Calculated properties

perovskite BaTiO₃:Mg,W (1 Mg_Ti + 1 W_Ti per 8 f.u.), lowest arrangement found, stress-free, space group Cm
functional: r2SCAN+rVV10
remark: not checked against measurements
average bond length d_av of Mg: 2.119 Å
minimum bond length around Mg: 2.103 Å
effective coordination number of Mg: 6
greatest distance of any Mg atom from its ideal site: 0.03 Å
greatest distance of any O atom from its ideal site: 0.15 Å